We ran PBEsol on the (001) perovskite ScVO3 surface (10.0 Å thin film) and found that its vacuum work function is 3.4 eV. We ran rVV10 on an ultrathin sheet of TaMnTe2 (#14) (1 monolayer) and found that its vacuum work function is 4.4 eV. We ran r2SCAN on the (101) surface of IrAuSn4 (P4/mmm) (15.0 Å film) and found that its vacuum work function is 4.3 eV. When the (001) surface of Ti2Ga (Cmcm) (11.3 Å film) is calculated with mBEEF, the vacuum work function is 4.3 eV. When the (001) pyrite-type FeTe2 surface (6.2 Å thin film) is calculated with LDA, the vacuum work function is 4.8 eV. When the (001) MgFe4Sn6 surface (#121) (9.5 Å thin film) is calculated with optB88-vdW, the vacuum work function is 4.4 eV. When the (0001) surface of TiZn3 (P63/mmc) (8.5 Å film) is calculated with vdW-DF-C09, the vacuum work function is 3.7 eV. We ran PBEsol on the (010) surface of In2AlSb3 (Cm) (5.8 Å film) and found that its vacuum work function is 4.3 eV. We ran HLE17 on the (110) surface of TaW2Mo (F-43m) (11.2 Å film) and found that its vacuum work function is 5.0 eV. We ran HSE06 on the (001) CoPt2 surface (#141) (22.9 Å thin film) and found that its vacuum work function is 5.0 eV. When the (0001) Rh3Pt surface (#194) (4.4 Å thin film) is calculated with r2SCAN, the vacuum work function is 5.3 eV. When the (100) surface of La3Cu2Sn2 (Immm) (8.8 Å film) is calculated with r2SCAN+D3(BJ)-ATM, the vacuum work function is 3.1 eV. We ran LDA on the (100) BaCoSi2 surface (#59) (3.9 Å thin film) and found that its vacuum work function is 2.2 eV. When the (100) BaPt2GeBi surface (#11) (14.3 Å thin film) is calculated with r2SCAN+SOC, the vacuum work function is 3.6 eV. We ran r2SCAN on the (110) Y2CoZn surface (#225) (4.8 Å thin film) and found that its vacuum work function is 2.9 eV. When a (100) surface slab of Sc6CN2 (thickness t ≈ 14 Å (ordered-cell indices)) is calculated with LDA, the vacuum work function is 3.0 eV. When the (100) LaAu2Ag2 surface (#139) (6.0 Å thin film) is calculated with HSE06, the vacuum work function is 3.5 eV. We ran r2SCAN on the (100) Pt7Ni4 surface (#2) (9.1 Å thin film) (remark: doubtful) and found that its vacuum work function is 5.2 eV. We ran HSE06 on the (100) surface of Pt2CuIn (I4/mmm) (8.1 Å film) (remark: doubtful: the k-mesh, or the interpolation on it, may be too coarse) and found that its vacuum work function is 4.7 eV. We ran MS-PBEl on a (110) surface slab of Au4Si (~8 Å thick, outermost Au replaced by Ag) and found that its vacuum work function is 3.8 eV. We ran r2SCAN on the (110) surface of Ag8In3 (C2/m) (11.2 Å film) and found that its vacuum work function is 4.0 eV. We ran r2SCAN on the (11-20) Sr2P surface (#166) (6.7 Å thin film) and found that its vacuum work function is 2.4 eV. We ran HISS on the (100) surface of Mn4GaAl (Cmmm) (5.8 Å film) and found that its vacuum work function is 4.3 eV. When the (10-10) Ti3TaNb2Ru6 surface (#164) (11.4 Å thin film) is calculated with HSE06, the vacuum work function is 3.8 eV. When the (11-20) surface of Hf4GaSnN2 (P-6m2) (6.4 Å film) is calculated with r2SCAN+SOC, the vacuum work function is 3.7 eV. When the (100) La3CoBi surface (#140) (7.4 Å thin film) is calculated with PBEsol, the vacuum work function is 2.4 eV. When the (100) LuFe2Si2 surface (#139) (7.7 Å thin film) is calculated with r2SCAN (remark: doubtful), the vacuum work function is 4.5 eV. We ran HSE06 on the (100) WPtAu surface (#129) (4.2 Å thin film) and found that its vacuum work function is 4.8 eV. We ran PBEsol on a (001) film of Nb2Ru (about 10 Å thick) and found that its vacuum work function is 4.1 eV. We ran PBEsol on the (10-10) Y3AuZn2 surface (#164) (13.0 Å thin film) and found that its vacuum work function is 3.4 eV. We ran HISS on the (100) HfNb4N5 surface (#87) (14.1 Å thin film) and found that its vacuum work function is 3.1 eV. When the (10-11) Pd2AuBi4 surface (#166) (3.9 Å thin film) is calculated with mBEEF, the vacuum work function is 4.4 eV.